DFT results

Compound, Space group, Theory, Calculated band gap [eV]
Ba3CdTa2O9, P-3m1, HSE06, 5.12
Ag3UBr2F6, C2/m, HSE06, 2.94